Calculated properties

## PbPtSe₃ (space group Pnma)
vdW-DF-cx results
enthalpy of formation: -0.4 eV atom⁻¹

## Li4CaSn2Ge2Te7 (space group C2/m)
r²SCANh results
enthalpy of formation: -0.7 eV atom⁻¹

## SrTiSiO₅ (space group C2/c)
HSE06+D3 results
enthalpy of formation: -3.2 eV atom⁻¹

## LaPrGd₂Cu₂TiO₁₀ (space group P2₁)
r²SCAN+U results
enthalpy of formation: -3.0 eV atom⁻¹

## YScSe₃ (space group Pnma)
PBEsol results
enthalpy of formation: -1.8 eV atom⁻¹

## Re₇Mn₂Cu (space group P-6m2)
r²SCAN results
enthalpy of formation: 0.0 eV atom⁻¹

## Cu₃Au₃Nb₂Se₈ (space group P-43m)
r²SCAN results
enthalpy of formation: -0.5 eV atom⁻¹

## BaRh₃Ga₂ (space group P6/mmm)
r²SCAN results
enthalpy of formation: -0.7 eV atom⁻¹

## Sc2ReRu (space group P4/mmm)
r²SCAN results
enthalpy of formation: -0.2 eV atom⁻¹

## Be₂PoTe (space group P-4m2)
r²SCAN+rVV10 results
enthalpy of formation: -0.3 eV atom⁻¹

## LiBiO₂ (space group P2₁/c)
r²SCAN+rVV10 results
enthalpy of formation: -1.6 eV atom⁻¹

## CdInSeI (space group R3m)
r²SCAN+rVV10 results
enthalpy of formation: -0.5 eV atom⁻¹